With r²SCAN, we obtain for InScY2N4 [Cmmm] ((001) in-plane biaxial strain of +2.4%) a strain energy E_s of 18.11 meV/atom and a mean in-plane stress σ_∥ (positive = tensile) of 8.696 GPa.
Calculations on CuLuO2 [R-3m] ((10-10) in-plane biaxial strain of -1%) with BLYP yield a strain energy E_s of 2.485 meV/atom and a mean in-plane stress σ_∥ (positive = tensile) of -2.579 GPa.
With SevenNet-l3i5 (machine-learned potential), we obtain for ScAlN2 [C2/m] ((100) in-plane biaxial strain of -3%) a strain energy E_s of 29.71 meV/atom and a mean in-plane stress σ_∥ (positive = tensile) of -16.39 GPa.
Calculations on Li2ClI [I-42d] (+1.5% biaxial strain in the (001) plane) with GGA-PBEsol yield a strain energy E_s of 0.550 meV/atom and a mean in-plane stress σ_∥ (positive = tensile) of 0.225 GPa.